Crystal, Symmetry, Theory, Remark, Energy of mixing from CsPbCl3 and CsPbBr3 in the Pm-3m structure [meV/atom]
CsPbBrCl2, P4/mmm, PBE, doubtful: it includes the strain energy of another functional's geometry, 1.682